Calculated properties

When a c-ZrO₂ (110) slab in vacuum (Fm-3m, 8 cation layers) (with 3 H2O taken up on each face per 36 Å² cell) is calculated with r2SCAN+rVV10 (remark: not checked against measurements; the film left that phase as it relaxed, and what it became depends on the search; some molecules are loosely bound and turn easily; sensitive to the arrangement of H), the average bond distance in metal layer 7 counting from the face with the higher vacuum energy is 2.132 angstrom and the average bond distance in metal layer 8 counting from the face with the higher vacuum energy is 2.136 angstrom.

When a freestanding (0001)-oriented film of wurtzite ZnO (P63mc, 10 cation layers thick) (2×2 cell, with 2 × (OH⁻ added on the positive face and H⁺ added on the negative face) per 36 Å² cell) is calculated with r2SCAN+rVV10 (remark: not checked against measurements), the avg. bond length (cation layer no. 7 from the +P surface) is 1.970 angstrom, the avg. bond length (cation layer no. 8 from the +P surface) is 1.970 angstrom, the avg. bond length (cation layer no. 9 from the +P surface) is 1.971 angstrom and the avg. bond length (cation layer no. 10 from the +P surface) is 1.956 angstrom.